InGaZnO<sub>4</sub> (amorphous, low density, 5.53 g/cm³), In atom (bonded to 6 O; to 5 O without the defect; 3.20 Å from the defect) at interstitial H (charge -1; as a hydroxyl; nearest metals Ga at 2.3 Å, Ga at 2.4 Å, Ga at 3.0 Å, Ga at 3.0 Å and Ga at 3.1 Å) by DFT-r2SCAN (remark: such values missed their lab check, which had only other elements; a learned potential made the glass; metals trap two of the electrons, and in HSE06 such forms are almost never as stable as charge +1; includes a lasting rearrangement of the glass) => ¹¹⁵In NQCC (C_Q) 175 MHz, asymmetry parameter of the nuclear quadrupole interaction 0.58
non-crystalline In-Ga oxide of metal composition In:Ga = 1:1, In atom (bonded to 6 O at 2.10 to 2.28 Å), sample 1, generated by quenching, no defect introduced by DFT-r2SCAN (remark: such values missed their lab check, which had only other elements; a learned potential made the glass) => ¹¹⁵In NQCC (C_Q) 104 MHz, asymmetry parameter of the nuclear quadrupole interaction 0.70
non-crystalline In–Ga–Zn oxide with [In]:[Ga]:[Zn] = 3:1:1, In atom (bonded to 6 O at 2.09 to 2.54 Å), sample 3, generated by quenching, no defect introduced by DFT-r2SCAN (remark: such values missed their lab check, which had only other elements; a learned potential made the glass) => ¹¹⁵In NQCC (C_Q) -226 MHz, asymmetry parameter of the nuclear quadrupole interaction 0.40
a-In<sub>2</sub>O<sub>3</sub>, In atom (bonded to 5 O; 3.95 Å from the defect) at an O vacancy (charge +2; the missing O was bonded to 4 In; nearest metals In at 2.2 Å, In at 2.4 Å, In at 2.4 Å, In at 2.7 Å and In at 4.0 Å) by LAK on r2SCAN geometries (remark: such values missed their lab check, which had only other elements; a learned potential made the glass; the sign means little, as η is near 1) => ¹¹⁵In NQCC (C_Q) 132 MHz